Computed values

Task: estimate the r2SCAN+U result for trigonal Mg₂MnO₃ (No. 164).
Answer: net magnetic moment μ 0.00 μB per atom

Q: What does DFT-r2SCAN give for monoclinic Ti₃Te₂Se₂ (No. 12)?
A: The mean atoms-in-molecules (AIM) basin volume for Ti is 11.3 Å3, the mean atoms-in-molecules (AIM) basin volume for Te is 33.7 Å3 and the mean atoms-in-molecules (AIM) basin volume for Se is 29.1 Å3.